First-principles data

Formula & Space group & System & Theory & Result \\
\hline
Zr3NbZn2 & P4/mmm & - & AM05 & calculated band gap 0.00 eV \\
Au$_4$Se$_4$IBr$_3$ & P1, no. 1 & - & PBEsol & formation energy per atom -0.16 eV per atom \\
SnGe$_2$SiO$_8$ & Immm, no. 71 & - & HSE06 & cell volume per atom 9.6 Å3/atom \\
wurtzite CdTe & P6$_3$mc, no. 186 & +3% biaxial strain parallel to (11$\bar{2}$0), zero out-of-plane strain & PBEsol & lowest optical phonon frequency at Γ (imaginary shown as negative) 31.82 cm⁻¹ \\